Computed values

At the r2SCAN molecular dynamics level, the recoil ejection of Ge from the surface of p(2×2) buckled-dimer model of the bare Si0.5Ge0.5(100) surface (Ge atom 0.05 Å below the topmost atom, with 3 Ge-Si bonds to the surface, 8.459 eV recoil along the outward surface normal, 1.22 nm² cell, 0 K, single trajectory) shows a rise in potential energy 115.92 fs into the simulation of 6.18 eV, a rise in potential energy 147.72 fs into the simulation of 6.39 eV and a rise in potential energy 179.51 fs into the simulation of 6.66 eV. According to HSE06 on r2SCAN+rVV10 geometries, polar orthorhombic (Pca21) Hf0.5Zr0.5O2 with Zn on 3.12% of the cation sites and compensating vacancies on 1.56% of the O sites (clamped to the polar phase's (111) plane at 0% biaxial strain, in its own lowest orientation, one quasi-random Zr16Hf15ZnO63 cell) (remark: not checked against measurements) has a total energy difference with respect to the Pca2_1 ferroelectric film of 0.0 meV per formula unit. According to r2SCAN on HSE06 geometries, Sc on Hf's site next to Si on Hf's site in HfZrO4 (space group Pc) (polar orthorhombic phase, Hf and Zr in alternate (001) planes, charge 0, spin 1/2, about C1 symmetry, nucleus: Hf with 7 O at 2.10 to 2.23 Å, 3.63 Å from the atom with the most spin) (remark: a lower, rearranged state exists; the isotropic part lacks core polarization) has an isotropic hyperfine coupling constant of ¹⁷⁷Hf of -9.08 MHz and a ¹⁷⁷Hf dipolar HFC A_dip (A∥ = A_iso + 2A_dip) of 0.23 MHz. According to r2SCAN+rVV10 with HSE06 band edges, Bi replacing Zn in ZnTe has a most positive thermodynamically stable charge state of 1 e and a lowest thermodynamically stable charge state of -1 e. At the DFT (r2SCAN) level, an In atom (neighbours O at 2.08, 2.08, 2.15, 2.23 and 2.25 Å; nearest metal Ga at 2.91 Å; 2.35 Å from the defect) at an O vacancy (charge +2; the missing O was bonded to 2 In and 1 Zn; nearest metals In at 2.3 Å, In at 2.5 Å, Zn at 2.8 Å, Ga at 2.9 Å and Ga at 3.0 Å) in amorphous oxide with a metal composition of In:Ga:Zn = 2:1:3 (remark: not checked against measurements; a learned potential made the glass; without the cell's charged background, about 0.2 eV higher per unit of positive charge; with the core hole its sign may differ) shows an initial-state In 1s core-level binding energy shift relative to the In average in the defect-free film of 0.31 eV and an In 1s binding energy shift in the initial-state approximation, relative to the same atom without the defect of 0.53 eV. At the DD-RSH-CAM level, Cd replacing B in Al7BN8 (space group Cm) (ordered phase of the alloy) shows a r_min(Cd–N), charge state q = -3 of 2.19 Å and a distance of the Cd atom from the lattice site, charge -3 of 0.06 Å. At the hybrid DFT (HSE06) level, Nb replacing Al in Al2MgO4 spinel shows a r_min(Nb–O), charge state q = -1 of 2.18 Å and a distance of the Nb atom from the lattice site, charge -1 of 0.01 Å. According to r2SCAN+rVV10, the band of the Si-O stretch of OH bonded to Si (mixed with the motion of the slab's own bonds; the highest in wavenumber of 3 such; one mode per cell) at the reacting site after the step O-H* + Si(nPr)(OMe)3 → O-Si(OMe)3* + C3H8 on Q³ α-cristobalite SiO2(101) surface (4.9 SiOH nm⁻²) (supercell cross-section 1.6 nm²) (remark: such values missed their lab check in r2SCAN+rVV10; the product may have lower forms) has a harm. freq. of 1007 cm⁻¹ and a harmonic wavenumber after deuteration (H → D) of 975 cm⁻¹. According to HISS, an In vacancy near the interface of Al2O3 on In-terminated InP(001) (1.2 Å into the InP from interface 1, the upper cation-terminated (001) face of InP against Al2O3, at a site bonded to 2 O + 2 P) (remark: one site in one model; a metastable level in HSE06; the defect moves or rebonds away from this site; a charge may be bound only by the small cell; the same calculation in HSE06 missed its lab check) has a defect transition level (+3/+2) above EV of InP of 0.90 eV. According to HSE06+rVV10 on r2SCAN+rVV10 geometries, one Zn atom on free-standing monolayer 1H-MoSe2 with O in place of one Se of the upper face (where it lands from above, in a periodic sheet of 81 atoms) has an energy of the highest occupied state referenced to the atom-side vacuum level of -5.52 eV and an ε_LUMO relative to E_vac on the atom's side of -4.00 eV. According to rev-vdW-DF2, the reaction SiCl4* → SiCl3* + Cl* on Si-terminated CoSi2(111) precovered with 1.8 PF3 per nm² (1.12 nm² cell) has a Cl-Si bond length in the transition state (breaking bond) of 2.32 Å, a transition-state imaginary-mode wavenumber with immobile slab atoms, sign dropped of 127 cm⁻¹, a Q_ads^TS (Bader, net) of -0.34 e and a ZPE(TS) − ZPE(reactant state) of -0.03 eV. According to r2SCAN+rVV10//rev-vdW-DF2, the reaction Mo(CH2CHCHCH2)3* → Mo(CH2CHCHCH2)2(CH2CHCCH2)* + H* on Mo(110) (remark: this method puts whole depositions too far uphill) has an energy of reaction with all species adsorbed separately of -0.23 eV. At the r2SCAN+rVV10//rev-vdW-DF2 level, the reaction Ru(cymene)(tmm)* → Ru(cyclo[C(C(CH3)2)CHCHC(CH3)CHCH])(tmm)* + H* on Ru(0001) precovered with 1.9 tmm per nm² (1.59 nm² cell, cymene: p-cymene, tmm: trimethylenemethane) (remark: the same calculation in rev-vdW-DF2 missed its lab check on clean surfaces' barriers; the barrier may be too high, as the path starts above the reactants' lowest state; any barrier to entering the layer is left out) shows a transition-state level on the energy profile, with the gas-phase reactant as zero of -0.48 eV. According to rev-vdW-DF2, the dissociation of adsorbed HCOOH into adsorbed HCO and adsorbed OH on Rh(111) bearing 1.3 acetylacetonate ligands per nm² (1.57 nm² cell, acac: acetylacetonate) (remark: not checked against measurements) has an energy of reaction with all species adsorbed separately of -0.12 eV. At the LAK on r2SCAN geometries level, a Zn atom (bonded to 3 O; to 4 O without the defect; 1.61 Å from the defect) at an O vacancy (charge 0; the missing O was bonded to 2 In and 2 Zn; nearest metals Zn at 1.6 Å, Zn at 1.8 Å, In at 1.8 Å, In at 2.5 Å and Zn at 3.7 Å) in amorphous oxide with a metal composition of In:Ga:Zn = 3:1:1 (remark: such values missed their lab check; a learned potential made the glass) shows an electric quadrupole interaction constant C_Q(⁶⁷Zn) of 7.1 MHz. At the r2SCAN+rVV10 level, the reaction Al* + 3 F* + CH3COOH(g) → Al vacancy + AlF2(CH3COO)(g) + HF(g) at a top Al atom (originally bonded to 3 F and 3 O) on fluorinated α-Al2O3(0001) with 10.2 F/nm² (surface: rebuilt, cell area: 1.37 nm²) (remark: this method missed its lab check on which materials etch; the surface has many rebuilt forms, and lower ones may exist) shows an overall reaction energy, normalized per atom removed of 4.30 eV.